Calculated properties

CH3NCCH2_ads → CH2CNCH2_ads + H_ads on silicon-terminated NiSi2(111) | r2SCAN+rVV10//rev-vdW-DF2 (remark: the same calculation in rev-vdW-DF2 missed its lab check) | activation barrier from the adsorbed reactant: 1.17 eV | energy of the transition state relative to the gas-phase reactant: -1.19 eV